{"compound": "bare (110)-oriented GaAs substrate", "system": "etch step *AsH + HF(g) → F (on 1 Ga) + *AsH-H (HF splitting its H-F bond; once the site has reacted with 1 HF), A_cell = 1.35 nm²", "method": "r²SCAN+rVV10", "remark": "charges from the smooth valence density", "Bader charge of the reacting Ga atom at the transition state [e]": 0.95, "Bader charge of the reacting As atom at the transition state [e]": -0.23, "Bader charge of the reacting F atom at the transition state [e]": -0.70, "Bader charge of the reacting H atom at the transition state [e]": 0.27}
{"compound": "GaP(001)-2×4 mixed-dimer surface, clean", "system": "reaction H2O(g) → OH* + H* (dissociative adsorption; OH goes to the Ga atom and H to the P atom) at the two atoms of one dimer (bare Ga and bare P), A_cell = 2.36 nm²", "method": "r²SCAN+rVV10", "remark": "charges from the smooth valence density", "Bader charge on the reacting Ga atom in the transition state [e]": 0.69, "Bader charge on the reacting P atom in the transition state [e]": -0.73, "Bader charge on the reacting O atom in the transition state [e]": -1.20, "Bader charge on the reacting H atom in the transition state [e]": 0.24}